DFT results

crystal  system  theory  remark  Fermi-referenced Ta 4f7/2 XPS binding energy calibrated to a single measured peak [eV]
clean cubic TaN(100) in a distorted geometry  surface Ta atom (bonded to 5 N, and to C of the adsorbate; 0.5 Å below the adsorbate-free surface's top heavy atom) beside reacted acetic acid (split into C2H3O (on Ta) and OH (on Ta)), coverage 0.65 per nm²  r²SCAN ΔSCF on r²SCAN+rVV10 geometries  its lab check passed, but had no case like this; the thin slab distorts; the surface is metastable, as it has a lower form; the slab is probably too thin, so it may be 0.4 eV off; its calibration, in a metal, may not carry over; other products may be lower  23.43